Simulation summary

formula; case; method; remark; average length of the bonds undergoing the stretching vibration [Å]
alpha-cristobalite SiO2 (101) surface carrying 4.9 × 10¹⁴ single silanols/cm²; "band of the antisymmetric Si-C stretch of CH3 bonded to Si (mixed with the skeletal bend at Si bonded to two C, Cl and O; rock of CH3 bonded to Si; one mode per cell) at the reacting site after the step O-H* + SiMe3Cl → O-SiMe2Cl* + CH4, 1.6 nm² cell"; DFT (PBEsol); the product may have lower forms; 1.845